First-principles data

At the rev-vdW-DF2 on r²SCAN+rVV10 geometries level, the reaction B-O + H2 → B-H + H-O of one molecule with one B-O bond in B-doped silica glass with B/Si = 4/15 (simulated as Si30B8O72) (at one 1.37 Å bond picked for a low transition state, with the attacked B bonded to 3 O, and the leaving O to 1 B and 1 Si at an angle of 125° to the bond) (remark: not checked against measurements; the glass is a bond-switching model) shows a reactant complex energy with respect to the isolated molecule and the empty glass of -0.08 eV.

According to r²SCAN, N diffusion along the Σ5 (210)[001] symmetric tilt grain boundary in bcc Mo (remark: this method missed its lab check) has an interstitial N migration energy along [1-20] of 1.75 eV.

At the HSE06 on r²SCAN geometries level, an O atom (bonded to 2 In and 2 Ga; 2.91 Å from the defect) at interstitial H (charge +1; as a hydroxyl; nearest metals Ga at 2.5 Å, In at 2.6 Å, In at 2.9 Å, Ga at 3.1 Å and Ga at 3.2 Å) in a-InGaO (In:Ga = 1:1) (remark: such values missed their lab check; a learned potential made the glass; the sign means little, as η is near 1) shows a C_Q(¹⁷O) of -2.43 MHz.

At the B3LYP-D4/C-PCM level, the fourth transition state in the aqueous cleavage of the Si-N bond of SiF3-NHSi(OH)3 (a cluster model of silicon nitride) by H3PO4 (3 further explicit waters, etchant at 1 mol/L, associative path; at this point: H transfer) shows an internuclear distance of the scissile Si–N bond to the leaving group of 1.986 angstrom and a magnitude of the imaginary frequency ν‡ of 526 cm⁻¹.